EuCaGe [Pnma] by PBE+U => atomic volume 30 A^3/atom